Formula	System	Functional	Remark	Result
step in which adsorbed CH3CH and adsorbed O react to give adsorbed CH3C and adsorbed OH on Rh(100)	-	harmonic transition-state theory on rev-vdW-DF2	this method missed its lab check on barriers	log10 of the forward reaction rate per site in s⁻¹ at unit coverages and 200 °C 6.2; log10 of the forward reaction rate per site in s⁻¹ at unit coverages and 300 °C 7.3; log10 of the forward reaction rate per site in s⁻¹ at unit coverages and 400 °C 8.0; log10 kb (s⁻¹ per site, unit coverages) at 300 °C 0.3
reaction AlH3Cl(a) + Cu(a) → AlH2Cl(a) + CuH(a) on Al/Cu-terminated (101) θ-CuAl2	-	harmonic transition-state theory on rev-vdW-DF2	this method missed its lab check on barriers; the saddle is only one stage's, and another may be higher; DFT didn't follow the whole path	log10 of the forward reaction rate per site in s⁻¹ at unit coverages and 200 °C 10.0; log10 of the forward reaction rate per site in s⁻¹ at unit coverages and 300 °C 10.5; log10 of the forward reaction rate per site in s⁻¹ at unit coverages and 400 °C 10.8; log10 kb (s⁻¹ per site, unit coverages) at 300 °C 8.4
the reaction cyclo[C(CH3)CH(O)CHCHCH]* → cyclo[C(CH3)CH(O)CHCCH]* + H* on Ir(100)	-	harmonic transition-state theory on optB88-vdW//rev-vdW-DF2	the same calculation in rev-vdW-DF2 missed its lab check on barriers	log10 of the rate constant of the forward reaction in s⁻¹ at 200 °C 4.8; log10 of the rate constant of the forward reaction in s⁻¹ at 300 °C 6.3; log10 of the rate constant of the forward reaction in s⁻¹ at 400 °C 7.4; log10 kb (s⁻¹ per site, unit coverages) at 300 °C 7.9
surface reaction Al(C2H5)3I* → Al(C2H5)2I* + C2H5* over Al-terminated D0_23-ZrAl3(110)	-	harmonic transition-state theory on RPBE//rev-vdW-DF2	an earlier saddle may be higher; a reactant or product has no intact minimum	log10 of the rate constant of the forward reaction in s⁻¹ at 200 °C 7.3; log10 of the rate constant of the forward reaction in s⁻¹ at 300 °C 8.1; log10 of the rate constant of the forward reaction in s⁻¹ at 400 °C 8.7
*PH3 → *PH2 + *H on the Co/Si-terminated CoSi2(110) facet	-	harmonic transition-state theory on optB88-vdW//rev-vdW-DF2	the same calculation in rev-vdW-DF2 missed its lab check on barriers	log10 of the rate constant of the forward reaction in s⁻¹ at 200 °C 3.8; log10 of the rate constant of the forward reaction in s⁻¹ at 300 °C 5.3; log10 of the rate constant of the forward reaction in s⁻¹ at 400 °C 6.3; log10 kb (s⁻¹ per site, unit coverages) at 300 °C 5.6; reactive sticking coefficient at 300 °C (log10) -0.1
reaction Mo((CH3)3CN)2(N(CH3)2)2* → Mo((CH3)3CN)2(CH3NCH2)(N(CH3)2)* + H* on Mo(321) precovered with 3.0 N(CH3)2 per nm²	simulation cell of 1.67 nm² in the surface plane	harmonic transition-state theory on rev-vdW-DF2	this method missed its lab check on clean surfaces' barriers; the program warned about an electronic state; an adsorbed state may be short-lived; may be too fast, as any rise to the separated fragments isn't counted; further bonds break past the saddle	log10 of the rate constant of the forward reaction in s⁻¹ at 200 °C -2.1; log10 of the rate constant of the forward reaction in s⁻¹ at 300 °C -0.7; log10 of the rate constant of the forward reaction in s⁻¹ at 400 °C 0.3
reaction Ru(C2H5)Cp(CO)2* → Ru(C2H5)(CO)2* + (Cp)* on Ru(10-15) precovered with 1.8 (Cp) per nm²	simulation cell of 1.69 nm² in the surface plane	harmonic transition-state theory on optB88-vdW//rev-vdW-DF2	the same calculation in rev-vdW-DF2 missed its lab check on clean surfaces' barriers; the barrier may be far too high, as the path may not begin at the reactant's lowest pose; DFT didn't follow the whole path; may be too fast, as any rise to the separated fragments isn't counted	log10 of the rate constant of the forward reaction in s⁻¹ at 200 °C -3.2; log10 of the rate constant of the forward reaction in s⁻¹ at 300 °C -0.7; log10 of the rate constant of the forward reaction in s⁻¹ at 400 °C 1.1; log10(sr) at 300 °C, with sr the reactive sticking coefficient without blocking by the layer 0.0
H loss from cyclic CH2CH2CH2CHCH* to cyclic CH2CH2CHCHCH* and adsorbed H on Al-terminated NiAl(100)	-	harmonic transition-state theory on optB88-vdW//rev-vdW-DF2	the same calculation in rev-vdW-DF2 missed its lab check on barriers	log10 of the rate constant of the forward reaction in s⁻¹ at 200 °C 5.0; log10 of the rate constant of the forward reaction in s⁻¹ at 300 °C 6.4; log10 of the rate constant of the forward reaction in s⁻¹ at 400 °C 7.4; log10 kb (s⁻¹ per site, unit coverages) at 300 °C 2.5; reactive sticking coefficient at 300 °C (log10) 0.0
reaction Ni(CH3C(O)CHC(CH2)O)(acac)* → Ni(acac)* + CH3C(O)CHC(CH2)O* on Al-terminated Ni2Al3(10-11)	acac: acetylacetonate	harmonic transition-state theory on optB88-vdW//rev-vdW-DF2	the same calculation in rev-vdW-DF2 missed its lab check on barriers; the barrier may be far too high, as the path may not begin at the reactant's lowest pose	log10 of the rate constant of the forward reaction in s⁻¹ at 200 °C 3.7; log10 of the rate constant of the forward reaction in s⁻¹ at 300 °C 5.4; log10 of the rate constant of the forward reaction in s⁻¹ at 400 °C 6.5; log10 kb (s⁻¹ per site, unit coverages) at 300 °C -10.8
the reaction SiH2Cl2* → SiH2Cl* + Cl* on Si-terminated Mo3Si(110) precovered with 8.9 Cl per nm²	1.35 nm² cell	harmonic transition-state theory on optB88-vdW//rev-vdW-DF2	the same calculation in rev-vdW-DF2 missed its lab check on clean surfaces' barriers; it may split as it lands; the layer rearranges into a higher form than its reference, and a lower one may exist; DFT didn't follow the whole path	log10 of the rate constant of the forward reaction in s⁻¹ at 200 °C -22.1; log10 of the rate constant of the forward reaction in s⁻¹ at 300 °C -16.3; log10 of the rate constant of the forward reaction in s⁻¹ at 400 °C -12.2
reaction Mo(N(CH3)2)3* → Mo(N(CH3)2)2* + N(CH3)2* on Mo/Si-terminated tetragonal MoSi2(110)	-	harmonic transition-state theory on rev-vdW-DF2	this method missed its lab check on barriers	log10 of the rate constant of the forward reaction in s⁻¹ at 200 °C 3.1; log10 of the rate constant of the forward reaction in s⁻¹ at 300 °C 4.7; log10 of the rate constant of the forward reaction in s⁻¹ at 400 °C 5.8; log10 kb (s⁻¹ per site, unit coverages) at 300 °C 4.0
reaction Ni(CH2CHCH2)(Cp)* → Ni(cyclo[CCHCHCHCH])(CH2CHCH2)* + H* on Ni/Si-terminated NiSi(111) precovered with 2.6 N(CH3)2 per nm²	simulation cell of 1.16 nm² in the surface plane	harmonic transition-state theory on rev-vdW-DF2	this method missed its lab check on clean surfaces' barriers; the layer rearranges into a higher form than its reference, and a lower one may exist; the barrier may be too high, as the path starts above the reactants' lowest state; may be too fast, as any rise to the separated fragments isn't counted	log10 of the rate constant of the forward reaction in s⁻¹ at 200 °C 2.0; log10 of the rate constant of the forward reaction in s⁻¹ at 300 °C 3.8; log10 of the rate constant of the forward reaction in s⁻¹ at 400 °C 5.1